DFT results

* TiN (space group F-43m): HSE06 hybrid DFT (remark: doubtful: it includes the strain energy of another functional's geometry) ΔEf -1.57 eV atom⁻¹; vs expt.: TiN (cubic, Fm-3m): formation enthalpy = -338 kJ/mol (298 K)
* hexagonal EuMg2 (space group P6/mmm, hexagonal): r2SCAN meta-GGA (remark: doubtful: it includes the strain energy of another functional's geometry) ΔEf -0.07 eV atom⁻¹
* monoclinic C8H18As2O4 (space group C2/m, monoclinic): r2SCAN+rVV10 ΔEf -0.35 eV atom⁻¹
* InTe (space group Pm-3m): r2SCAN meta-GGA ΔEf -0.10 eV atom⁻¹; vs expt.: InTe (I4/mcm): formation enthalpy = -17.2 kcal/mol (298 K)
* monoclinic VMo2PtTe8 (space group P2/m, monoclinic): optB88-vdW ΔEf -0.11 eV atom⁻¹
* La2Rh3Hg (space group R-3m): HSE06 hybrid DFT ΔEf -0.70 eV atom⁻¹
* monoclinic KrF3 (space group P2_1/c, monoclinic): rVV10 ΔEf -0.11 eV atom⁻¹
* cubic Mn4FeRu3Ni4Al4 (space group P-43m, cubic): MACE-MPA-0 (machine-learned potential) ΔEf -0.36 eV atom⁻¹
* tetragonal BaAgPS4 (space group I-4, tetragonal): r2SCAN meta-GGA (remark: doubtful: it relaxed to a cell whose proportions differ from the given one's by over 8%) ΔEf -0.93 eV atom⁻¹
* HfSi4C3Ge2 (space group Imm2): LAK (remark: doubtful: it includes the strain energy of another functional's geometry) ΔEf 0.20 eV atom⁻¹
* rhombohedral Ca4N2HCl (space group R-3m, rhombohedral): PET-OMAD-S (machine-learned potential) ΔEf -1.29 eV atom⁻¹
* tetragonal Co2AgCu (space group P4mm, tetragonal): DFT-LDA ΔEf 0.20 eV atom⁻¹
* TiCr2Pt9 (space group P4/mmm): HSE06 hybrid DFT ΔEf -0.60 eV atom⁻¹
* Fe3Pt (space group Immm): PET-OMat-S (machine-learned potential) ΔEf -0.08 eV atom⁻¹
* CaIrCoSi2 (space group C2): optPBE-vdW (remark: doubtful: it includes the strain energy of another functional's geometry) ΔEf -0.75 eV atom⁻¹
* hexagonal Hf5Al4 (space group P6_3/mcm, hexagonal): HSE06 hybrid DFT ΔEf -0.37 eV atom⁻¹